Calculated properties

compound  symmetry  method  direct optical absorption onset E_onset at 1 μm⁻¹ [eV]  computed blueshift of the absorption onset from the bandgap [eV]  direct optical absorption onset E_onset at 10 μm⁻¹ [eV]  direct contribution to the absorption coefficient at 589 nm [per μm]  η_max of an ideal 0.5 μm thick solar cell (direct transitions only) [%]
K2ReBr4Cl2  C2/m  r2SCAN+rVV10 shifted to the HSE06 gap  3.08  0.40  3.19  0.00  2.7
AgSc(CO3)2  C2/c, No. 15  r2SCAN shifted to the HSE06 gap  5.18  0.25  5.98  0.00  0.0
Rb2Li2ThSe4  C2/m, No. 12  r2SCAN+rVV10 shifted to the HSE06 gap  3.23  0.29  3.69  0.00  2.8
Ba2(O2)F2  P21/c, No. 14  r2SCAN shifted to the HSE06 gap  5.42  0.37  5.69  0.00  0.0
CuZn2F6  P42/mnm, No. 136  r2SCAN shifted to the HSE06 gap  5.16  0.73  5.98  0.00  0.0
TlMgAlCl6  P312, No. 149  r2SCAN+rVV10 shifted to the HSE06 gap  5.45  0.05  5.78  0.00  0.0
Na2Sr2MoO6  C2/m, No. 12  r2SCAN shifted to the HSE06 gap  4.24  0.22  4.53  0.00  0.0
CaSn(BO3)2  R-3  r2SCAN shifted to the HSE06 gap  6.26  0.38  6.96  0.00  0.0